Calculated properties

the aqueous cleavage of the Ga-As bond of Ga(OH)2(H2O)-AsH2 (a cluster model of GaAs) by water (helped by NH3), 3 further explicit waters, etchant at 1 mol/L, hydrolysis by ωB97M-V/SMD//B3LYP-D4 (remark: this method missed its lab check; a structure keeps a stray imaginary mode; includes the metal's uptake of water; the metal may hold too few waters) → electronic energy of the intermediate relative to the separated reactants (with the bond whole and no new group other than water on the metal) -18.1 kJ/mol